Calculated properties

## bare amorphous InGaZnO4, surface Zn atom (bonded to 3 O, and to F of the adsorbate; 1.7 Å below the adsorbate-free surface's top heavy atom) beside intact adsorbed SiF4, coverage 0.86 per nm²
PBEsol ΔSCF on r2SCAN+rVV10 geometries results
remark: its lab check passed, but had no case like this; one small patch, and a learned potential made the glass
binding energy offset of the zinc 2p3/2 photoemission peak from the substrate's own peak: 0.79 eV

## amorphous SiO2 with 4.1 OH per nm², MoO2Cl2 adsorbed on a full inhibitor layer of pivalic acid (bound by tBuCOOH + OH* → C5H9O2* + H2O; 2.8 per nm²), 1.45 nm² cell
transition-state theory on HSE06-D3(BJ)//r2SCAN+rVV10 results
remark: not checked against measurements; one patch of a glass that a learned potential made; the slab has a lower form; with estimated vibrations
Arrhenius parameter Ea of molecular desorption at 400 °C: 0.69 eV
log10 of the rate coefficient for molecular desorption in s⁻¹ at 250 °C: 11.1
log10 of the rate coefficient for molecular desorption in s⁻¹ at 400 °C: 12.6